Calculated properties

crystal; space group; method; magnetic moment per atom [μB/atom]
SrRh2O6; No. 162; r2SCAN; 0.44